compound  system  theory  remark  base-10 logarithm of the reaction rate in s⁻¹ per unoccupied site, starting from the gaseous reactant at 1 Torr and 25 °C  base-10 logarithm of the reaction rate in s⁻¹ per unoccupied site, starting from the gaseous reactant at 1 Torr and 250 °C  base-10 logarithm of the reaction rate in s⁻¹ per unoccupied site, starting from the gaseous reactant at 1 Torr and 600 °C  log10 k (k in s⁻¹, reaction from the adsorbed state, 25 °C)  log10 k (k in s⁻¹, reaction from the adsorbed state, 250 °C)  log10 k (k in s⁻¹, reaction from the adsorbed state, 600 °C)
Si(111), with one H on each top Si atom  etch step (*Si)GeH2F + HCl(g) → *SiH + GeH2ClF(g) (HCl breaking the last Ge-Si back bond), 1.15 nm² cell  transition-state theory on HSE06-D3(BJ)//r²SCAN+rVV10 with a CCSD(T) cluster correction  r2SCAN+rVV10 missed its lab check on barriers  -23.9  -12.7  -6.6  -18.6  -5.6  1.3
α-cristobalite SiO2(101) with 4.9 Si-H per nm²  etch step (*O)3SiH + HF(g) → (*O)3SiF + H2(g) (HF replacing H), 1.63 nm² slab model  transition-state theory on r²SCAN+rVV10  this method missed its lab check on barriers  -15.6  -7.6  -3.3  -11.4  -1.3  4.0